First-principles data

- monoclinic ZrO2 [P21/c], Nb on Zr's site next to interstitial O, charge 0, spin 1/2, about C1 symmetry, nucleus: Zr with 7 O at 2.06 to 2.30 Å, 3.13 Å from the atom with the most spin: PBEsol on HSE06 geometries (remark: this charge is never the stable one; the isotropic part is numerically unsure by about 3 MHz; the isotropic part lacks core polarization) isotropic ⁹¹Zr HFCC 5.54 MHz
- alpha-Al<sub>2</sub>O<sub>3</sub> [R-3c, No. 167], (H<sub>i</sub> + Zr<sub>Al</sub>) complex, charge +1, spin 1/2, about C1 symmetry, nucleus: Zr with 1 H at 1.93 Å and 6 O at 1.99 to 2.14 Å, part of the defect, 1.93 Å from the atom with the most spin: r²SCAN on HSE06 geometries (remark: this charge is never the stable one; the isotropic part is numerically unsure by about 3 MHz; the isotropic part lacks core polarization; in a test radical the isotropic part was over 25% off the all-electron value) isotropic ⁹¹Zr HFCC -58.3 MHz
- C-type Y<sub>2</sub>O<sub>3</sub>, (Zr<sub>Y</sub> + Ca<sub>Y</sub>) complex, charge -1, spin 1/2, on the Y site with 6 O at a mean 2.28 Å and the Y site with 6 O at a mean 2.28 Å, about C1 symmetry, nucleus: Zr with 6 O at 2.14 to 2.29 Å, part of the defect and with the most spin: PBEsol on HSE06 geometries (remark: hardly checked against measurements for such a metal; the isotropic part is numerically unsure by about 3 MHz; the isotropic part lacks core polarization) isotropic ⁹¹Zr HFCC -23.1 MHz
- HfZrO4 [Pc], Y on Hf's site next to interstitial H, polar orthorhombic phase, Hf and Zr in alternate (001) planes, charge -1, spin 1/2, about C1 symmetry, nucleus: Zr with 7 O at 2.10 to 2.30 Å and 1 H at 2.57 Å, with the most spin: DD-PBE0 on HSE06 geometries (remark: hardly checked against measurements for such a metal; this charge is never the stable one; much of the isotropic part may be the PAW potential's error; the isotropic part is numerically unsure by about 3 MHz; the orbital term is left out, and may be large; the isotropic part lacks core polarization) isotropic ⁹¹Zr HFCC 32.4 MHz